First-principles data

At the DFT-r2SCAN level, Pt3AlO6 (R3m) shows a shear elastic modulus of 36 GPa and an E of 92 GPa.

According to r2SCAN+D4, ScBr2Cl (C2/m) has a shear elastic modulus of 12 GPa and an E of 29 GPa.

According to r2SCAN+rVV10, ThHf3Zr4TeS23 (Pm) has a shear elastic modulus of 24 GPa and an E of 60 GPa.

According to DFT-r2SCAN, ScB12 (scandium dodecaboride) (Fm-3m) has a shear elastic modulus of 202 GPa and an E of 466 GPa.

According to DFT-r2SCAN, CsNaCaI4 (Pnma) has a shear elastic modulus of 6 GPa and an E of 16 GPa.

At the r2SCAN+rVV10 level, InTe (R3m) shows a shear elastic modulus of 13 GPa and an E of 34 GPa.

At the r2SCAN+rVV10 level, InAl3Sb4 (P-43m) shows a shear elastic modulus of 29 GPa and an E of 74 GPa.

According to DFT-r2SCAN, Ba3CaAlO4(AsO4) (Pc) has a shear elastic modulus of 38 GPa and an E of 97 GPa.

At the DFT-r2SCAN level, WRe (P4/nmm) shows a shear elastic modulus of 161 GPa and an E of 417 GPa.

According to r2SCAN+rVV10, Li6WNiAs4 (I222) has a shear elastic modulus of 35 GPa and an E of 85 GPa.

According to r2SCAN+rVV10, SnAs (C2/m) has a shear elastic modulus of 22 GPa and an E of 54 GPa.

According to DFT-r2SCAN, Ta2W2FeB4 (C2/m) has a shear elastic modulus of 209 GPa and an E of 512 GPa.

According to DFT-PBEsol, Ta3V3C (Fd-3m) has a shear elastic modulus of 99 GPa and an E of 260 GPa.

At the r2SCAN+rVV10 level, Ca2PbS3 (P-3m1) shows a shear elastic modulus of 39 GPa and an E of 97 GPa.

At the DFT-r2SCAN level, half-Heusler ZrPtSn shows a shear elastic modulus of 70 GPa and an E of 182 GPa.

At the r2SCAN+rVV10 level, Ge2Te (Cmcm) shows a shear elastic modulus of 21 GPa and an E of 53 GPa.